Crystal & Space group & Method & Remark & Energy of mixing ΔE_mix (reference states: ZnGeTe and ZnGeSe, both in space group P3m1) [meV atom⁻¹] \\
\hline
trigonal ordered ZnGeTe0.25Se0.75 & #156 & MACE-MPA-0 (machine-learned potential) & doubtful: the cell and its end members may not have kept one structure & 3.693 \\